First-principles data

## Na3B5O9·H2O (Pca21)
r2SCAN meta-GGA results
minimum H–O interatomic distance: 0.98 angstrom
minimum B–O interatomic distance: 1.36 angstrom
minimum Na–O interatomic distance: 2.26 angstrom